DFT results

GaAl3P4 (space group P-43m), In on Al's site, an ordered alloy; DFT-r2SCAN; closest indium–phosphorus distance, charge state 0 2.50 Å; off-center displacement of In (charge state 0) 0.00 Å
TiN(111) slab capped by a complete O plane in place of the next N plane, with one O–H bond per three capping O atoms, F atom (bonded to Ti of the surface; accepting an H bond from O) of reacted ClF3 (split into Cl (on Ti), 2 × F (on Ti) and HF (with H from the slab, with no bond to the surface)), coverage 1.08 per nm²; RPBE ΔSCF on r2SCAN+rVV10 geometries (remark: not checked against measurements; an idealized termination; other products may be lower); ΔEB(F 1s) + Φ(adsorbate-free surface), relative to the average over 3 F bonded to Cl in gaseous ClF₃ -5.21 eV
cubic Y2O3 (space group Ia-3), Ca on Y's site next to Ge on Y's site, in its lowest form at each charge; DFT-HSE06 (remark: not checked against measurements); relaxation volume for q = +2, EF at the VBM -2.1 Å^3; relaxation volume ΔV_rel of the +2 charge state, Fermi energy at the conduction band edge 7.2 Å^3
amorphous In-Ga-Zn oxide (In:Ga:Zn = 1:1:4), Zn atom (neighbours O at 2.07, 2.10, 2.13 and 2.27 Å; H at 1.67 Å; nearest metal In at 2.80 Å; 1.67 Å from the defect) at an O vacancy with one H 4.2 Å away (charge -1; as H on metal; the missing O was bonded to 1 In and 3 Zn; the metals nearest to the vacant site are Ga at 1.5 Å, In at 1.8 Å, Zn at 2.5 Å, Zn at 2.6 Å and Zn at 3.3 Å); r2SCAN ΔSCF (remark: not checked against measurements; a learned potential made the glass; metals trap two of the electrons, and in HSE06 such forms are almost never as stable as charge +1; without the cell's charged background, about 0.2 eV higher per unit of positive charge); zinc 2p core-level binding energy minus its mean value in the film without defects 0.35 eV
single W adatom at a type-A step edge (square microfacet) of Rh(111); r2SCAN+rVV10 (remark: this method missed its lab check on barriers; the adatom is metastable, as it's lower once it enters or rearranges the surface; the slab's magnetism may be an artefact); upper-terrace surface diffusion activation energy, hop mechanism 0.433 eV; hopping activation energy along the base of the step 0.899 eV; energy barrier for an adatom at the upper step edge to hop down to the lower terrace 1.317 eV; EES (hopping), descent saddle relative to terrace saddle 1.039 eV; exchange barrier for interlayer transport down the step, measured from the upper-edge site 0.196 eV; Ehrlich–Schwoebel barrier for exchange (step-descent saddle energy minus terrace saddle energy) -0.082 eV
OH adsorbed on hydroxylated α-Al2O3(1-102), with 4.1 terminal OH and 4.1 bridging OH per nm², coverage 0.82 per nm², intact; RPBE-D3//r2SCAN+rVV10 (remark: not checked against measurements; a bond of the surface opens); adsorption energy E_ads (negative = exothermic) -1.82 eV
tantalum silicide (Ta₂Si) (space group I4/mcm), freestanding [110]-oriented nanowire, 0.84 nm in diameter,, 30 atoms per repeat, as Ta20Si10; PBEsol on rescaled r2SCAN geometries (remark: this method missed its lab check on elements' work functions; partly reconstructed from the ideal cut); WF 4.04 eV
rhombohedral YOF (space group R3̄m), Se_F center; DFT-HSE06 (remark: the host's gap may be too narrow; not checked against measurements); (-/+) transition level above the valence band 2.63 eV; (-/+) transition level below the conduction band 4.01 eV